Simulation summary

| compound | case | theory | remark | infrared intensity I_⊥ (per cell, field perpendicular to the surface plane) [km/mol] |
|---|---|---|---|---|
| α-cristobalite SiO2(101) with 4.9 single silanols per nm² | band of the O-H stretch of OH bonded to Mo (one mode per cell) at the reacting site after the step O-MoCl4* + H2O + H2O → O-MoCl3(OH)* + HCl + H2O (earlier: MoCl5 binds at O-H and loses Cl as HCl), 1.6 nm² cell | PBEsol | not checked against measurements; the product may have lower forms | 5.8 |
| (2×1)-reconstructed Si(100) surface with each dimer atom capped by a single H | band of the antisymmetric Hf-Cl stretch of Cl bonded to Hf (2 modes per cell) at the reacting site after the step Si-H* + HfCl4 → Si-HfCl3* + HCl, A_cell = 1.2 nm² | rev-vdW-DF2 | not checked against measurements; the product may have lower forms | 0.7 |